MACE-MPA-0 (machine-learned potential) run on Zr2Sn (space group P4/nmm) finished: C44 = 34.23 GPa, Poisson's ratio (Hill) = 0.367